| Formula | System | Functional | Remark | Result |
|---|---|---|---|---|
| α-quartz SiO2(0001) with a silanol number of 9.7 OH/nm² (all geminal) | etch step (*O)SiF3 + ClF3(g) → *OClF2 + SiF4(g) (ClF3 breaking the last Si-O back bond; once the site has reacted with 1 HF), cell area 1.44 nm² | HSE06-D3(BJ)//r2SCAN+rVV10 | - | theoretical band gap of the thin slab before the reaction step, including surface states 7.45 eV; E_HOMO (slab, before reaction, vs. vacuum) -9.12 eV; lowest unoccupied level of the slab relative to the vacuum level before reaction -1.67 eV; theoretical thin-slab E_gap incl. surface states after reaction and desorption of any volatile product 4.69 eV; E_HOMO of the reacted slab (E_vac = 0, any gas product removed) -9.27 eV; slab LUMO energy vs. vacuum after reaction, with any gas-phase product removed -4.57 eV |
| Si(001)-2×1, otherwise clean | reaction CH3* → CH2* + H* (decomposition of an adsorbed fragment; the group's H moves to a surface Si atom that is bonded to its site, and its C atom bonds to a surface Si atom that is bonded to its site) at neighbouring atoms of two dimers in one row (Si-CH3 and Si-H), cell area 2.36 nm² | HSE06-D3(BJ)//r2SCAN+rVV10 | a state with two lone dangling bonds may have a lower, spin-polarized form; its k-points omit Γ, so the gap may be too wide | theoretical E_gap (thin slab, incl. surface states, products adsorbed) 0.79 eV |
| β-Si3N4(0001) surface with 6.0 NH2/nm² and 6.0 NH/nm² | reaction N-SiH2(NHtBu)* + N → N-SiH(NHtBu)* + NH (hydrogen abstraction by a radical; following N-H* + SiH2(NHtBu)2 → N-SiH2(NHtBu)* + tBuNH2; the grafted Si is bonded to one NH of the surface), cell area 1.50 nm² | HSE06-D3(BJ)//r2SCAN+rVV10 | - | theoretical thin-slab band gap including surface states before the reaction 4.18 eV; pre-reaction HOMO level of the slab relative to E_vac -4.97 eV; slab LUMO energy relative to vacuum before the reaction step -0.79 eV; theoretical E_gap (thin slab, incl. surface states, TS) 2.64 eV; theoretical energy gap of the reacted thin slab including surface states once any gaseous product has left 2.78 eV; post-reaction HOMO level of the slab relative to E_vac (any gaseous by-product removed) -4.43 eV |
| slab of Ge(110) whose top-layer atoms are each capped with one H | etch step (*Ge)(*GeH)2GeH + NF2(g) → (*Ge)(*GeH)2Ge• + NHF2(g) (NF2• taking H), cell area 1.36 nm² | HSE06-D3(BJ)//r2SCAN+rVV10 | its k-points omit Γ, so the gap may be too wide | theoretical band gap of the thin slab before the reaction step, including surface states 2.47 eV; E_HOMO (slab, before reaction, vs. vacuum) -5.15 eV; lowest unoccupied level of the slab relative to the vacuum level before reaction -2.68 eV; theoretical electronic gap of the thin slab model at the TS geometry, counting surface states 1.21 eV; theoretical thin-slab E_gap incl. surface states after reaction and desorption of any volatile product 1.15 eV; E_HOMO of the reacted slab (E_vac = 0, any gas product removed) -5.03 eV |
| clean Si0.5Ge0.5(100) p(2×2) with asymmetric dimers | etch step (*Ge)(*GeF)(*Si)SiF → the surface without it + SiF2(g) (SiF2 leaving, with its neighbour's F; once the site has reacted with 1 F2), cell area 1.22 nm² | HSE06-D3(BJ)//r2SCAN+rVV10 | for the first to leave a perfect terrace; its k-points omit Γ, so the gap may be too wide; one random arrangement of the alloy | theoretical thin-slab E_gap incl. surface states after reaction and desorption of any volatile product 0.71 eV; E_HOMO of the reacted slab (E_vac = 0, any gas product removed) -5.04 eV; slab LUMO energy vs. vacuum after reaction, with any gas-phase product removed -4.33 eV |
| H-covered AlN(000-1) | reaction CH3(g) + H* → CH4(g) (abstraction by a radical) at a surface N atom, H on three top atoms in four, 1.00 nm² cell | HSE06-D3(BJ)//r2SCAN+rVV10 | its k-points omit Γ, so the gap may be too wide | theoretical thin-slab band gap including surface states before the reaction 4.06 eV; pre-reaction HOMO level of the slab relative to E_vac -4.77 eV; slab LUMO energy relative to vacuum before the reaction step -0.71 eV; theoretical E_gap (thin slab, incl. surface states, TS) 1.89 eV; theoretical energy gap of the reacted thin slab including surface states once any gaseous product has left 1.46 eV; post-reaction HOMO level of the slab relative to E_vac (any gaseous by-product removed) -4.90 eV |